First-principles data

Within EAM (force field), orthorhombic Ni5PdFe2 (space group Pbam, no. 55) is found to have a bulk modulus of 150 GPa.
rhombohedral C4Cl3CoO4Ge (space group R3, no. 146) (lattice fixed to that of C4Cl3CoO4Si) was studied in PBEsol+DMFT, where its theoretical band gap equals 3.11 eV.